DFT results

[DFT (PBEsol)] TiTa2Mo [Immm], zirconium on the tantalum site, 1 in 18: density of states within about 0.4 eV of the Fermi level = 1.171 states/eV per atom
[r2SCAN meta-GGA] ZrTi2Co6P6 [Fmmm]: mean distance from Ti to its 16 nearest neighbours = 2.861 Å